Calculated properties

PBEsol ΔSCF on r2SCAN+rVV10 geometries gives a C atom (in a molecule with no bond to the surface; bonded to 3 H and N; one of 4 alike) of intact adsorbed Hf(NEtMe)4 on (101)-oriented α-cristobalite SiO$_2$ with a single-silanol surface concentration of 4.9 × 10¹⁴ cm⁻² (surface concentration Γ = 0.61 nm⁻²) (remark: not checked against measurements; at best metastable, as a reacted form is lower) a C 1s CLS (reference: C bound to 3 H and 1 N in gas-phase TEMAHf) of 0.03 eV.

LAK on r2SCAN geometries gives an O atom (bonded to 1 In, 2 Ga and 1 Zn; 3.79 Å from the defect) at interstitial H (charge -1; as a hydroxyl; nearest metals In at 2.6 Å, In at 2.6 Å, Ga at 2.7 Å, Zn at 2.8 Å and In at 3.1 Å) in amorphous phase of In-Ga-Zn-O with 3:1:2 cation stoichiometry (remark: such values missed their lab check; a learned potential made the glass; it may ionize in a larger cell; metals trap two of the electrons, and in HSE06 such forms are almost never as stable as charge +1) a ¹⁷O quadrupole coupling constant (C_Q) of -3.60 MHz.

RPBE//rev-vdW-DF2 predicts that NH$_2$ adsorbed on the (0001) face of ruthenium with an existing adlayer of 1.9 acac/nm² (1.59 nm² cell, acac: acetylacetonate) (remark: the same calculation in rev-vdW-DF2 missed its lab check on clean surfaces; the clean surface's cell may differ in width) has a ΔE$_{ads}$ relative to the clean surface (positive = weaker adsorption) of 0.33 eV.

r2SCAN meta-GGA predicts that magnesium-doped tetragonal Hf$_{0.5}$Zr$_{0.5}$O$_2$ (space group P42/nmc) with Mg on 6.25% of its cation sites and compensating vacancies on 3.12% of its O sites (epitaxial constraint: polar phase (001), biaxial strain 0%, orientation of lowest energy for this phase, 1 SQS, Hf$_{15}$Zr$_{15}$Mg$_2$O$_{62}$) (remark: not checked against measurements; the tetragonal cell is distorted, and is tetragonal only on average) has a pseudocubic short-axis length of 5.056 Å, an intermediate pseudo-cubic cell parameter of 5.077 Å and a longest cell edge in the pseudocubic setting of 5.236 Å.

scalar-relativistic CCSD(T) predicts that a pair of neutral N and Hf atoms in vacuum (lowest-energy state found, with respect to the isolated atoms) (remark: not checked against measurements; lacks spin-orbit coupling, which matters here; less sure, as one determinant describes the pair poorly) has an E$_{int}$ at R = 0.8 Å of 130.8 eV.

one-shot HSE06 on r2SCAN+rVV10 orbitals and geometries predicts that a T-phase (P42/nmc) Hf$_{0.5}$Zr$_{0.5}$O$_2$ (110) film with 6 layers of metal ions and vacuum on both sides (Miller indices referred to a 3.6 × 3.6 × 5.2 Å cell, alternating Hf and Zr planes, 2 H$_2$O adsorbed per 26 Å² cell on each surface) (remark: not checked against measurements; it may have no barrier to the lower form; sensitive to the arrangement of H; only metastable; the k-mesh can miss a band edge) has an ionization energy averaged over both surfaces of 6.70 eV, an E$_{vac}$ − E$_{CBM}$ averaged over both faces of 0.58 eV and a computed energy gap (counting any surface states) of 6.12 eV.

LAK on r2SCAN geometries gives an O atom (bonded to 2 In and 2 Zn; 3.45 Å from the defect) at interstitial H (charge +1; as a hydroxyl; nearest metals Zn at 2.5 Å, Zn at 2.5 Å, Zn at 2.6 Å, Zn at 2.7 Å and Zn at 2.8 Å) in amorphous indium-zinc oxide (1:5 In:Zn) (remark: such values missed their lab check; a learned potential made the glass; includes a lasting rearrangement of the glass) a ¹⁷O quadrupole coupling constant (C_Q) of 3.01 MHz.

optB88-vdW//rev-vdW-DF2 gives the reaction Ni(CH2CHCH2)Cp(g) + 2 SiH3N(CH3)2(g) → NiSi2(s) + 2 CH3NCH2(g) + 4 C2H2(g) + 5 H2(g) (remark: this method missed its lab check, putting depositions too far uphill) a reaction energy (electronic) of 9.75 eV, a Gibbs free energy of reaction at 200 °C and 1 bar partial pressure of each gas of 3.52 eV, a Gibbs free energy of reaction at 300 °C and 1 bar partial pressure of each gas of 2.42 eV and a Gibbs free energy of reaction at 400 °C and 1 bar partial pressure of each gas of 1.31 eV.